DFT results

1. HfZrO4 in Pc, W on Hf's site next to interstitial H, polar orthorhombic phase, Hf and Zr in alternate (001) planes, charge -1, spin 1, about C1 symmetry, nucleus: O with 1 W at 2.10 Å, 1 Hf at 2.14 Å and 1 Zr at 2.14 Å, 2.1 Å from the atom with the most spin: HSE06 hybrid DFT isotropic ¹⁷O HFCC -0.19 MHz, ¹⁷O dipolar hyperfine coupling T (A∥ = a_iso + 2T) -2.92 MHz, CQ(¹⁷O) -2.46 MHz, EFG asymmetry parameter η 0.86, Voronoi spin population of the atom 0.065 electrons, integrated p spin density inside the atomic PAW sphere 0.018 electrons